Simulation summary

crystal & space group & system & functional & remark & result \\
\hline
2H-WSe$_2$ & - & (Cl$_{Se}$ + V$_{Se}$) complex, 2H polytype, at the measured lattice, charge +1 & DFT (r2SCAN) & - & mean QTAIM charge q(W) of 3 atoms 1.8 Å from the centre of the defect 0.95 e; mean QTAIM charge q(Se) of 12 atoms 3.6 Å from the centre of the defect -0.52 e \\
a free-standing (01-11) film of 3 cation layers cut from hexagonal (P-3m1) La2O3 & - & indexed on a 3.9 × 3.9 × 6.1 Å cell, bare & r²SCAN+rVV10 & this method missed its lab check & cation interlayer relaxation Δd_1,2 vs. bulk (counted from the surface inward, top and bottom averaged) -1.1 % \\
elementary step cyclo[C(CHCH$_2$)CHCHCHCHCH]* + O* -> cyclo[C(CHCH)CHCHCHCHCH]* + OH* on the Mo(321) surface & - & - & RPBE//rev-vdW-DF2 & not checked against measurements & reaction energy with each species adsorbed separately 0.50 eV \\
Cr(CO)6 adsorbed on Si(111), with one H on each top Si atom & - & coverage 0.87 per nm², intact & r²SCAN+rVV10 & not checked against measurements & adsorption energy E$_{ads}$ (negative = exothermic) -0.27 eV \\
dried amorphous SiO2, with strained, exposed Si and 1.4 free OH per nm² & - & O atom (in C5H7O2; bonded to C, and to Si of the surface; O-C 1.30 Å, O-surface Si 1.74 Å) of reacted acetylacetone (enol) (split into C5H7O2 (on Si) and H (on O)), coverage 0.69 per nm² & r²SCAN ΔSCF on r²SCAN+rVV10 geometries & its lab check passed, but had no case like this; one small patch, and a learned potential made the glass; the surface is metastable, as it has a lower form; other products may be lower & BE(O 1s) relative to E$_{vac}$ of the surface prior to adsorption (single-line experimental calibration) 539.17 eV; XPS chemical shift of O 1s from the substrate component 1.00 eV; initial-state component of the O 1s binding energy shift with respect to the substrate line 1.39 eV; core-hole screening contribution to the O 1s BE shift relative to the substrate signal -0.39 eV \\
W & Im$\bar{3}$m & self-supporting film (orientation (111), thickness 1.83 nm), 20 atomic layers, 300 K, current along [1-21] & PBEsol + non-self-consistent spin-orbit coupling on rescaled r²SCAN geometries & not checked against measurements & ballistic electrical conductance per unit transverse length 8.68 G₀/nm; ballistic conductance per unit area 0.369 ×10¹⁵ S/m²; ballistic conductance per unit area relative to bulk 0.430; conductivity normalised by its bulk value at the same constant τ 0.199 \\
zinc-blende AlAs & F-43m & Hf on Al's site, charge +1, no free-carrier scattering, 1e20 defects/cm³ & r²SCAN + T-matrix and Boltzmann transport & this method missed its lab check on dopants that give free carriers; the defect's scattering is probably a little low & phonon thermal conductivity at 300 K with mean free paths limited to 20 nm by boundary scattering 6.71 W/m·K; phonon thermal conductivity at 300 K with mean free paths limited to 100 nm by boundary scattering 12.8 W/m·K; phonon thermal conductivity at 300 K with mean free paths limited to 1000 nm by boundary scattering 19.5 W/m·K \\
gaseous Pt(CO)2(OH2) & - & name: aquadicarbonylplatinum & binary-encounter-Bethe (BEB) theory on Hartree-Fock orbitals with an ωB97M-V threshold & not checked against measurements; Hartree-Fock's electronic state may differ from DFT's & ionization rate constant K$_{iz}$ for Maxwellian electrons at T$_e$ = 2 eV 4.6e-16 m³/s; ionization rate constant K$_{iz}$ for Maxwellian electrons at T$_e$ = 3 eV 3.2e-15 m³/s; ionization rate constant K$_{iz}$ for Maxwellian electrons at T$_e$ = 5 eV 1.8e-14 m³/s; ionization rate constant K$_{iz}$ for Maxwellian electrons at T$_e$ = 10 eV 9.1e-14 m³/s \\